Computed values

HSE06 hybrid DFT run on Mg4AgGa5(110) surface in P4/mmm, 8.4 Å thick finished: computed bandgap = 0.0 eV
AM05 run on CuZn2WO6 in P1, neutral Zn vacancy (5-fold site), 30-atom cell, from the pure elements (remark: doubtful: it includes the strain energy of another functional's geometry) finished: formation energy = 3.8 eV
HSE06 hybrid DFT run on Ti6CuGa2 in P-62m, neutral vacancy on the titanium sublattice (V_Ti) (13-fold site), 27-site supercell finished: D(E) averaged from about 0.4 eV below to about 0.4 eV above EF = 0.664 states/eV per atom
BEEF-vdW run on Ca2Zn3Ge(110) surface in Pmc21, 3.8 Å thick finished: D(E) averaged from about 0.2 eV below to about 0.2 eV above EF = 0.917 states/eV per atom
HSE12s run on WCr5 in C2/m, (110) surface, 11.0 Å film finished: computed bandgap = 0.0 eV
HSE06 hybrid DFT run on Ba2LaPd4Sn3 in P-4m2, neutral tin self-interstitial (Sn_i), 30-site supercell finished: D(E) averaged from about 0.4 eV below to about 0.4 eV above EF = 0.444 states/eV per atom
rev-vdW-DF2 run on Sr2PdNi3Ge4 in C222, gallium atom occupying a germanium lattice site (Ga_Ge) (site 1 of 3), substitution level 1/12 finished: D(E) averaged from about 0.4 eV below to about 0.4 eV above EF = 0.596 states/eV per atom
EAM (force field) run on TaPd3(100) surface in P21/m, 9.5 Å thick finished: γ_surf = 1.4 J/m2